| Compound | Symmetry | Case | Functional | Remark | Result |
|---|---|---|---|---|---|
| rhombohedral VTa$_2$NbC$_4$ | R$\bar{3}$m | - | r2SCAN meta-GGA | - | E$_f$ -0.67 eV atom⁻¹ |
| SrAg2Al3 | P6/mmm | Cu substituting for Ag, 1 in 12 | r2SCAN meta-GGA | - | D(E) averaged from about 0.4 eV below to about 0.4 eV above E$_F$ 0.262 states/eV per atom |
| orthorhombic TlCuZrSe$_3$ | Cmcm | (110) surface plane, 7.4 Å film | HISS+SOC | doubtful: it includes the strain energy of another functional's geometry | surface energy per unit area 0.40 J m-2 |
| orthorhombic BaSnBi$_2$ | Cmcm | (010) surface plane, 12.3 Å film | r2SCAN meta-GGA | - | average distance from each atom to its closest neighbor 3.250 Å; slab thickness d between the centres of the outermost atoms 10.39 Å; shortest nearest-neighbor distance 2.999 Å |